First-principles data

CsNaHgTe2 [C2/m], neutral Na vacancy, 30-atom cell, from the pure elements by DFT-PBEsol => E_form 2.5 eV
tetragonal GeS₂ [I4̄2d, tetragonal], Hᵢ× defect, 30-atom supercell, Ge-rich conditions by PET-OMat-S (machine-learned potential) => E_form 0.4 eV
SnSi4C2Ge3 [Imm2], (100) surface, 3.5 Å film by DFT-HSE06 (remark: doubtful: it includes the strain energy of another functional's geometry) => surface energy γ 0.8 J/m²
Zr2PtSi2 [P4/mbm] by PET-OMat-S (machine-learned potential) => lowest optical phonon frequency at Γ (imaginary shown as negative) 72.64 cm-1
monoclinic AlIn₆P₇ [C2, monoclinic], Si_In defect (site 3 of 3), 1/12 substitution by DFT-r2SCAN => a-axis lattice constant 13.03 Å, lattice constant b 5.796 Å, c 9.190 Å, avg. dopant–NN distance (4 neighbors) 2.307 Å, volumetric strain based on volume per atom -1.454 %
tetragonal CoNiZr₄ (100) surface [I422, tetragonal], d_slab = 12.7 Å by DFT-r2SCAN => density of states within about 0.2 eV of the Fermi energy 1.176 states/eV per atom
TiIrGa5 [P4/mmm], Sn substituting for Ga (11-fold site), 1 in 20 by DFT-r2SCAN (remark: doubtful: the cells may differ in a second way, such as a distortion that only some of them made, so their differences needn't come from the stated change) => density of states within about 0.4 eV of the Fermi energy 0.368 states/eV per atom
monoclinic C₅HfTa₂TiV [Pm, monoclinic] by DFT-r2SCAN => density of states within about 0.4 eV of the Fermi energy 0.311 states/eV per atom, mixing energy relative to Ti₂VTa₂C₅ and Hf₂VTa₂C₅ in the R3m structure 11.40 meV atom⁻¹
orthorhombic La₄N₄NiPd [Cmmm, orthorhombic] by DFT-r2SCAN => atomic volume 17 Å3/atom
monoclinic Ag₃Cu₂LiP₂S₈ [C2, monoclinic] by SCAN => calculated band-gap energy 1.8 eV
monoclinic Cu₄Hf₂Ni₃ (001) surface [C2/m, monoclinic], d_slab = 12.0 Å by DFT-HSE06 => calculated band-gap energy 0.0 eV
cubic IrMn₃ [Pm3̄m, cubic] by PBEsol+DMFT => maximum long-time d-shell magnetic moment in the paramagnetic phase 3.726 μB, largest instantaneous d-electron local moment 3.860 μB
RuNiSi, (001) film, about 10 Å thick (on the ordered crystal's own axes), with Co for the outermost Ni by DFT-HSE06 (remark: doubtful) => work function 4.4 eV
Sc3PdGa5 [P31m], neutral Ga interstitial, 27-atom cell, from the pure elements by DFT-PBEsol => E_form 3.1 eV
tetragonal CrHf₂Si₂ [P4/mbm, tetragonal] by SevenNet-0 (machine-learned potential) (remark: doubtful: the cell is unstable against strain in DFT) => C44 77.13 GPa, isotropic Poisson ratio (VRH) 0.342, longitudinal sound velocity v_l (polycrystalline) 4.910 km/s, transverse sound velocity v_t of the polycrystalline aggregate 2.405 km/s, Debye temperature (elastic) 318.4 K
hexagonal ordered Hf₀.₅Zr₀.₅B₂ (112̄0) surface [P6/mmm, hexagonal], d_slab = 4.7 Å by HISS+SOC => density of states within about 0.2 eV of the Fermi energy 0.277 states/eV per atom